{"compound": "Hf(HN(CH3)2)(N(CH3)2)(NH2)Cp adsorbed on Hf/N-terminated HfN(100)", "method": "rev-vdW-DF2", "remark": "some starts fell apart, so it may be short-lived", "longest hafnium-carbon bond length in the adsorbate [Å]": 2.33, "longest C-C bond length in the adsorbate [Å]": 1.58}